A Re<sub>Mo</sub> center in 2H-MoSe<sub>2</sub> was studied in DD-RSH-CAM (remark: a charge may not be stable), where its lowest stable charge equals -1 e.

Gd on Zr's site in ZrO2 (Pca21) was studied in r²SCAN with HSE06 band edges (remark: this method missed its lab check), where its lowest stable charge equals -1 e.

A Ti<sub>i</sub> center in Ge was studied in DD-RSH-CAM (remark: a lower state may be missing; a further charge may be stable; this method missed its lab check), where its lowest stable charge equals 0.00 e.

A F<sub>i</sub> center in rutile TiO<sub>2</sub> was studied in r²SCAN with HSE06 band edges (remark: a lower state may be missing), where its lowest stable charge equals -1 e.